Calculated properties

GW (G0W0@PBE) predicts that ZnSiN2 (space group P3m1, No. 156) ((0001) biaxial strain, ε_∥ = +1.5%, ε_⊥ = 0) has a computed E_g^dir of 1.757 eV.